{"formula": "PbBr3", "sg": "C2/m", "case": "+1.12% shear strain between [100] and [010]", "xc": "DSH+SOC", "computed smallest direct gap [eV]": 3.310}
{"formula": "S", "sg": "P3221", "case": "+0.75% uniaxial strain along [0001]", "xc": "HSE06+D3", "computed smallest direct gap [eV]": 3.550, "energy relative to the unstrained cell [meV/atom]": 0.542, "uniaxial stress, positive in tension [GPa]": 0.997}
{"formula": "GaAl2As3", "sg": "C222", "xc": "WC", "computed smallest direct gap [eV]": 1.204}
{"formula": "CaMg5P4", "sg": "P-3m1", "case": "+2.4% biaxial strain in the (0001) plane, other dimensions held", "xc": "DD-r2SCANH", "computed smallest direct gap [eV]": 2.892}
{"formula": "skutterudite CoSb3", "case": "at 1.5 GPa", "xc": "HSE06", "computed smallest direct gap [eV]": 0.844, "experiment": "CoSb3 (skutterudite, Im-3) at ambient pressure: band gap 0.23 eV"}
{"formula": "Al2InSbAs2", "sg": "Cm", "xc": "HISS", "computed smallest direct gap [eV]": 1.866}
{"formula": "ordered LiCl0.5I0.5", "sg": "I-42d", "case": "-1.5% biaxial strain in the (001) plane", "xc": "PBE0", "computed smallest direct gap [eV]": 6.253}
{"formula": "NbTaLi2O6", "sg": "Amm2", "case": "-0.5% biaxial strain in the (001) plane", "xc": "revPBE0+SOC", "computed smallest direct gap [eV]": 5.889}